crystal  space group  system  method  remark  result
orthorhombic Zn₆Au₂CuNb₃  Cmmm, No. 65  -3.6% uniaxial deformation along [010]  CHGNet 0.3.0 (machine-learned potential)  -  lowest ω_opt(Γ) (< 0 if imaginary) 31.81 cm^-1
Ba2ScLiO4  P4/mmm  -  PBEsol  -  computed lowest direct band-gap energy E_dir 1.947 eV
rhombohedral Al₄BNP₄  R3m, No. 160  -  PBEsol  -  lowest ω_opt(Γ) (< 0 if imaginary) 66.89 cm^-1
BAl3P3As  Pmm2  -  PET-OMat-S (machine-learned potential)  -  mean atomic volume 19 Å3/atom
orthorhombic AlMnMg  Pmmm, No. 47  -  HSE06  doubtful  mean atomic volume 21 Å3/atom
triclinic AuCs₃F₆  P1̄, No. 2  pressure: 4 GPa  r²SCAN  without LO-TO splitting  highest-frequency Γ mode without LO–TO splitting 615 cm^-1
Mg2Hg4Se5S  Cm  -  rSCAN  doubtful: it includes the strain energy of another functional's geometry  formation energy -0.7 eV per atom
trigonal Fe₃As₂  P3̄m1, No. 164  -  PBEsol  -  bulk elastic modulus 167 GPa